Simulation summary

Calculations on ordered Ba$_{0.5}$Sr$_{0.5}$La [#99] with r2SCAN yield an absorption of a small sphere in water (400 to 700 nm) of 31 μm²/μm³ and an absorption of a small sphere in water (700 to 1350 nm) of 5.1 μm²/μm³. With r2SCAN, we obtain for β-silicon nitride [#176] a mean Bader basin volume (Si) of 3.1 Å³ and a mean Bader basin volume (N) of 15.8 Å³. With r²SCAN+U, we obtain for rubidium ferrite [#61] a distance to the next valence band of its spin of 0.00 eV. Calculations on TmNiAl2 [Cmcm] with r2SCAN yield a nearest neighbours (Ni–Al) of 2.44 Å and a nearest neighbours (Tm–Ni) of 2.76 Å.